* low-density a-InGaZnO4 (ρ = 4.75 g/cm³), O atom (bonded to 3 Ga; 3.49 Å from the defect) at interstitial H (charge +1; as a hydroxyl; nearest metals Ga at 2.5 Å, In at 2.8 Å, In at 2.9 Å, In at 3.0 Å and In at 3.0 Å): HSE06 on r²SCAN geometries (remark: such values missed their lab check; a learned potential made the glass; includes a lasting rearrangement of the glass) ¹⁷O quadrupolar coupling constant C_Q 4.55 MHz
* SiFI on Si-terminated tetragonal MoSi2(112): rev-vdW-DF2 (remark: some starts fell apart, so it may be short-lived) shortest bond between an Si atom of the adsorbate and an Si atom of the surface 2.28 Å, shortest interfacial Si–Mo bond, adsorbate Si to surface Mo 2.51 Å, F-Si bond length of the adsorbed species 1.62 Å, Si-I bond length of the adsorbed species 2.50 Å